With GGA-PBEsol, we obtain for the ordered CdSe₀.₂Te₀.₈(100) surface (space group I4̄m2, tetragonal) (thickness t = 4.5 Å) a surface energy of 0.2 J/m2.

With r2SCAN meta-GGA, we obtain for the Sc₂Pt₄AlSi(010) surface (space group Amm2, orthorhombic) (thickness t = 8.8 Å) a surface energy of 1.9 J/m2.

With r2SCAN meta-GGA, we obtain for the ZrMoSi(010) surface (space group Pnma, orthorhombic) (thickness t = 3.5 Å) a surface energy of 2.4 J/m2.

With r2SCAN meta-GGA, we obtain for the ScAuAgGa(110) surface (space group F4̄3m, cubic) (thickness t = 6.9 Å) (remark: doubtful: the cells may differ in a second way, such as a distortion that only some of them made, so their differences needn't come from the stated change) a surface energy of 1.1 J/m2.